Simulation summary

WC predicts that BaCrF6 (R-3m) (under 12 GPa) has a net moment of 0.25 μB per atom.
DFT-PBEsol predicts that MnIn2 (P4/mmm) has a net moment of 0.71 μB per atom.
r2SCAN+SOC gives B2 CoFe (Pm-3m) a net moment of 2.40 μB per atom. Experiment gives it a saturation moment per atom of 2.5 μB (0 K).
DFT-HSE06 gives CaMnSi2O6 (R-3) (uniaxial [11-20] strain of -3%) a net moment of 0.50 μB per atom.
DFT-PBEsol gives Rh6CuNiAl4 (I4/mmm) ((100) in-plane biaxial strain of -2.25%, no out-of-plane cell relaxation) a net moment of 0.14 μB per atom.
BEEF-vdW gives TiPd5Si4 (P4/mmm) (on the lattice of TiRu5Si4) a net moment of 0.07 μB per atom.
DFT-PBEsol gives VCuAu2 (I-4m2) (remark: not the ground state) a net moment of 0.51 μB per atom.
BEEF-vdW gives CrAlH6 (R-3) a net moment of 0.38 μB per atom.
r2SCAN+SOC predicts that NbIrTiAl (F-43m) (remark: not the ground state) has a net moment of 0.73 μB per atom.
vdW-DF-cx gives AgNi2Co3 (P4/mmm) a net moment of 1.07 μB per atom.
TM gives vanadium(IV) sulfide (VS2) (R-3m) ((0001) in-plane biaxial strain of +1.6%, no out-of-plane cell relaxation) a net moment of 0.23 μB per atom.
HSEsol predicts that FePt2 (C2/m) has a net moment of 1.29 μB per atom.